First-principles data

| Compound | System | Theory | Effective coordination number of La | Mean bond length of La [Å] | Effective coordination number of Hf | Mean bond length of Hf [Å] | Effective coordination number of Zr | Mean bond length of Zr [Å] |
|---|---|---|---|---|---|---|---|---|
| antipolar Pbca-Hf0.5Zr0.5O2 with 9.38% of the host cations replaced by lanthanum and 9.38% by phosphorus | stress-free, one quasi-random Hf13Zr13La3P3O64 cell | r²SCAN+rVV10 | 6.8 | 2.408 | 6.2 | 2.118 | 6.2 | 2.129 |